1. H at an interstitial site in amorphous InGaZnO₄ formed by cooling at 3 K/ps, structure 4, 168 atoms per cell, EF = EC, μ = ½E(H₂): DD-PBE0 (remark: a learned potential made the glass; the activation energy is too high, to judge by measurements) combined formation (lowest) and long-range migration energy, E_f + Eb, in the +1 charge state 0.74 eV